Compound	Symmetry	Case	Theory	Remark	Result
SrSnZr$_{2}$O$_{6}$	#146	-	LAK	-	electron effective mass m* 1.90 m_e
NbGeO$_{4}$	#65	ε$_{biax}$ = +2% in the (001) plane, all other strains zero	DFT-r2SCAN	doubtful	total energy per atom referenced to zero strain 13.70 meV atom⁻¹